DFT results

[rev-vdW-DF2] C2H6 adsorbed on the bare (111) facet of Ni, molecular adsorbate, areal density 1.20 nm⁻² (remark: the same calculation in r2SCAN+rVV10 missed its lab check): adsorption energy (negative if bound) = -0.24 eV
[transition-state theory on rev-vdW-DF2//r²SCAN+rVV10] Cu2O(100) model of the Cu native oxide, with 5.6 bridging OH sites per nm², tetrakis(dimethylamido)hafnium adsorbed on a full inhibitor layer of butylphosphonic acid (bound by BuPO3H2 + OH* → PC4H10O3* + H2O; 5.6 per nm²), less one molecule per cell,, surface cell area 1.43 nm² (remark: not checked against measurements; the reference layer relaxed to a lower form; with estimated vibrations): base-10 logarithm of the rate constant for desorption of the intact molecule in s⁻¹ at 150 °C = 12.9
[r²SCAN+rVV10 on rescaled r²SCAN geometries] RuAl (space group Pm-3m), interstitial Ar, under 1 bar of Ar, if no compound forms (remark: not checked against measurements; the small cell strains the interstitial, raising its energy): log10 of the argon solubility (atoms per host atom) at 100 °C = -162.8, log10 of the argon solubility (atoms per host atom) at 400 °C = -93.0, log10 of the argon solubility (atoms per host atom) at 800 °C = -60.7
[r²SCAN+rVV10] TaCl5 on the fully Si–CH3 terminated Si(111) surface, molecular adsorbate, areal density 0.87 nm⁻² (remark: the gap nearly closes, so it's sensitive to the cell and method): shortest adsorbate-surface Ta(ads)···C(surf) contact (non-bonded) = 3.65 Å, largest change in Ta-Cl bond length on adsorption = 0.041 Å
[B3LYP-D4/C-PCM] reaction intermediate for Si–O bond cleavage by OH⁻ in the SiO2 cluster model Si(OH)3-OSi(OH)3 in aqueous solution, 4 further explicit waters, etchant at 1 mol/L, associative path; at this point: adduct: r(Si–O_leaving) = 1.675 Å
[ωB97M-V/C-PCM//B3LYP-D4] acid hydrolysis of the Si–O bond in the low-k organosilicate cluster model Si(CH3)2(OH)-OSi(OH)3 by aqueous H3O⁺, 3 extra explicit H2O, [etchant] = 1 M, associative pathway (remark: this method missed its lab check; the change with temperature is unreliable; probably too high, as the hydronium must stay beside the bond): log10 of the per-bond transition state theory rate in s⁻¹ at 80 °C in 1 M etchant = -2.6, log10 of the per-bond transition state theory rate in s⁻¹ at 160 °C in 1 M etchant = -1.6
[optB88-vdW//rev-vdW-DF2] reaction Ru(chd)* + O* → Ru* + cyclo[CH(O)CH2CH2CHCHCH]* on Ru(10-11), chd: 1,3-cyclohexadiene (remark: the same calculation in rev-vdW-DF2 missed its lab check; the saddle is only one stage's, and another may be higher; DFT didn't follow the whole path): energy barrier measured from the isolated adsorbed reactants = 1.95 eV
[PBE0-D3(BJ)/SMD//B3LYP-D4] aqueous reaction with reactants CH3C(O)OOH and Si(OH)(AsH2)(SiH3)2 and products CH3COOH and Si(OH)(AsH2)(SiH3)(OSiH3), in pure water, 1 M undissociated molecules, continuum solvation only (remark: checked against only a few measurements): reaction Gibbs energy ΔrG at 25 °C = -495.9 kJ/mol
[rev-vdW-DF2 with HSE06 band edges] anatase (TiO2), Ge incorporated on the Ti sublattice (Ge_Ti), chemical potentials referenced to the elemental phases (remark: not checked against measurements): formation energy ΔEf with the Fermi level at the center of the bandgap = 4.75 eV, equilibrium charge state for a mid-gap Fermi level = 0.00 e
[r²SCAN+rVV10] antipolar orthorhombic (Pbca) ZrO2 doped with 12.5 cat.% Te, zero pressure, one Zr28Te4O64 SQS: mean net Bader charge of Te = 2.48 e, mean net Bader charge of Zr = 2.69 e, mean net Bader charge of O = -1.33 e
[PBEsol on HSE06 geometries] monoclinic HfO2 (space group P21/c), F-Al pair (F_O–Al_Hf), charge +1, spin 1/2, on the O site with 3 Hf at a mean 2.08 Å, about C1 symmetry, nucleus: Hf with 7 O at 2.04 to 2.21 Å, 2.21 Å from the atom with the most spin (remark: a lower, rearranged state exists): net spin within the atom's Voronoi cell = -0.007 electrons
[PBE0-D3(BJ)//ωB97X-D3(BJ)] reaction ZnCl2(g) + e⁻ → ZnCl⁺(g) + Cl⁻(g) + e⁻ (remark: not checked against measurements): thermochemical reaction threshold ΔE(0 K) = 9.77 eV
[DFT-r2SCAN] GaN (space group P63mc), wurtzite, uniaxial tension along [10-11], all other stress components relaxed (remark: not checked against measurements): ε_eng at peak tensile stress = 17.5 %
[r²SCAN+rVV10//rev-vdW-DF2] reaction SiClOCH(CH2N(CH3)2)(CH3)* → SiOCH(CH2N(CH3)2)(CH3)* + Cl* on Ni/Si-terminated NiSi(010) (axes b < a < c) (remark: not checked against measurements): ΔrE for separately adsorbed species = -0.15 eV
[optB88-vdW//rev-vdW-DF2] Al(CH3)2_ad on the NiAl(110) facet terminated by both Al and Ni and already bearing CO at a surface density of 8.5 nm⁻², supercell area of 0.94 nm² (remark: the same calculation in rev-vdW-DF2 missed its lab check on clean surfaces): E_form (ref. Al(s), CH4(g), H2(g)) = 0.19 eV
[TASK on r²SCAN+rVV10 geometries] Mo/o-Hf0.5Zr0.5O2/Mo stack in short circuit ((001)-oriented Pca2_1 film, (110)-oriented metal), ordered-alloy slab of 8 cation planes, bcc Mo strained to fit the slab, abrupt single-domain approximation, polarization with respect to cubic fluorite, 1/2 F introduced per terminating cation at the upper interface (remark: not checked against measurements): ferroelectric modulation of the two-interface mean electron barrier (P↑ minus P↓) = 0.27 eV